compound, symmetry, system, theory, remark, result
TlFeF6, "R-3, no. 148", "neutral interstitial F, 32-atom cell", evGW0@r²SCAN, doubtful, calculated maximum gap around the Fermi energy 3.586 eV
ordered Sc2Se1.5Te1.5, "C2/m, no. 12", -, rev-vdW-DF2, -, atomic volume 26.6 A^3/atom
Sr4ZnIn3, "P4/mmm, no. 123", "(110) slab, 8.3 Å film", DFT-r2SCAN, -, surface energy per unit area 0.58 J m⁻²
ordered TiBr0.5I2.5, "Amm2, no. 38", "Te substitutional on I (site 3 of 3), 1 in 20", r²SCAN+D3(BJ)-ATM, "doubtful: the run may have ended in a false, metastable or unconverged electronic or spin state", calculated maximum gap around the Fermi energy 0.245 eV; calculated energy separation between the highest filled and lowest empty states 0.245 eV